Compound, Functional, Remark, Result
oxidative addition reaction Ru(CH₂CHCHCH₂)(CO)₂ + CH₄ → RuH(CH₂CHCHCH₂)(CH₃)(CO)₂ in the gas phase, ωB97M-V//ωB97X-D3(BJ), this method missed its lab check on activation energies, enthalpy change at 298 K from the separated reactants to the singlet activated complex of step 1 of 2 45.4 kJ mol⁻¹
gas-phase ligand-exchange reaction NbI₅ + BCl₃ → NbClI₄ + BCl₂I, ωB97M-V//ωB97X-D3(BJ), not checked against measurements, enthalpy change at 298 K from the separated reactants to the singlet activated complex of step 2 of 2 20.9 kJ mol⁻¹
the gas-phase ligand exchange WH(O)2Cl + AlH3 → WH2(O)2 + AlH2Cl, CCSD(T)//ωB97X-D3(BJ), "not checked against measurements; its basis overbinds saddles with such heavy atoms, so the barrier is probably too low", enthalpy change at 298 K from the separated reactants to the singlet activated complex of step 2 of 2 -117.7 kJ mol⁻¹